DFT results

Calculations on BiCrO<sub>3</sub> in No. 62 (300 K) with r2SCAN+U yield a cubic anharmonic force as a percentage of the harmonic force at classical thermal displacements of 14, a 100 × τ<sub>4ph</sub>⁻¹/τ<sub>total</sub>⁻¹ for heat-carrying modes of 37 and a wave-like tunneling share of κ<sub>L</sub> in percent of 31.

With r2SCAN+rVV10, we obtain for BaSr<sub>5</sub>Te<sub>6</sub> in No. 12 (300 K) a cubic anharmonic force as a percentage of the harmonic force at classical thermal displacements of 20 and a 100 × τ<sub>4ph</sub>⁻¹/τ<sub>total</sub>⁻¹ for heat-carrying modes of 13.

With r2SCAN, we obtain for La<sub>2</sub>Pd<sub>2</sub>O<sub>7</sub> in No. 227 an ε(0) of 19.

With r2SCAN+U, we obtain for NiIrTeO<sub>6</sub> in No. 163 (600 K) a lattice thermal conductivity along the a axis within a single 100 nm grain of 3.7 W/(m K), a κ<sub>L</sub> ∥ b (within one 100 nm grain) of 3.7 W/(m K) and a lattice thermal conductivity along the c axis within a single 100 nm grain of 2.6 W/(m K).

Calculations on MgZr<sub>2</sub>N in No. 166 with r2SCAN yield a one-dimensional r.m.s. amplitude of vibration of magnesium atoms at 298 K of 0.102 Å, a one-dimensional r.m.s. amplitude of vibration of zirconium atoms at 298 K of 0.067 Å and a one-dimensional r.m.s. amplitude of vibration of nitrogen atoms at 298 K of 0.074 Å.

Calculations on Ga<sub>4</sub>CO<sub>4</sub> in No. 36 (600 K) with r2SCAN yield a lattice thermal conductivity along the a axis within a single 100 nm grain of 6.4 W/(m K), a κ<sub>L</sub> ∥ b (within one 100 nm grain) of 3.4 W/(m K) and a lattice thermal conductivity along the c axis within a single 100 nm grain of 4.5 W/(m K).

Calculations on CsCl-type RuSi with r2SCAN yield an average linear coefficient of thermal expansion (CTE) at 100 K of 3.9 ppm/K, an average linear coefficient of thermal expansion (CTE) at 200 K of 7.2 ppm/K, an average linear coefficient of thermal expansion (CTE) at 300 K of 8.3 ppm/K, an average linear coefficient of thermal expansion (CTE) at 400 K of 8.8 ppm/K, an average linear coefficient of thermal expansion (CTE) at 500 K of 9.0 ppm/K and an average linear coefficient of thermal expansion (CTE) at 700 K of 9.2 ppm/K.

With r2SCAN, we obtain for TlPO4 in Cmcm (at 600 K) an upper cut-off frequency enclosing 50% of the integrated spectral thermal conductivity κ(ω) of 57 1/cm and an upper cut-off frequency enclosing 90% of the integrated spectral thermal conductivity κ(ω) of 240 1/cm.

Calculations on holes in Zn<sub>7</sub>P<sub>10</sub> in No. 43 with r2SCAN + spin-orbit coupling yield a peak relaxation-time-normalized power factor at 300 K of 8.7 ×10¹⁰ W/(m K² s), a peak relaxation-time-normalized power factor at 600 K of 18 ×10¹⁰ W/(m K² s) and a peak relaxation-time-normalized power factor at 900 K of 24 ×10¹⁰ W/(m K² s).

With r2SCAN+rVV10, we obtain for HgCdS2 in Pna21 a highest lattice vibrational frequency of 298 1/cm, a frequency of the highest longitudinal optical (LO) mode at the Γ point of 298 1/cm, a mean vibrational frequency of 161 1/cm, a θ<sub>D</sub> (from mean phonon frequency) of 309 K, a width of the largest phonon bandgap of 81 1/cm and a vibrational zero-point energy of 30.0 meV atom⁻¹.

With r2SCAN, we obtain for BaRh<sub>2</sub>P<sub>2</sub> in No. 139 a plasma frequency along the a axis of 4.5 eV and a ħω_p,c of 3.7 eV.

With r2SCAN, we obtain for IrGe in No. 62 a S<sub>11</sub> at 0 K of 3.84 1/TPa, a S<sub>22</sub> at 0 K of 11.6 1/TPa, a S<sub>33</sub> at 0 K of 6.98 1/TPa, a S<sub>12</sub> at 0 K of -2.90 1/TPa, a S<sub>13</sub> at 0 K of -0.24 1/TPa and a S<sub>23</sub> at 0 K of -5.22 1/TPa.